Calculated properties

[DFT (r2SCAN)] monoclinic Ca5Rh2 in C2/m: mean net atomic charge of Ca from Bader analysis = 0.96 e, mean net atomic charge of Rh from Bader analysis = -2.41 e
[r2SCAN+rVV10] orthorhombic HfSrTe3 in Pnma: mean net atomic charge of Sr from Bader analysis = 1.49 e, mean net atomic charge of Hf from Bader analysis = 1.85 e, mean net atomic charge of Te from Bader analysis = -1.12 e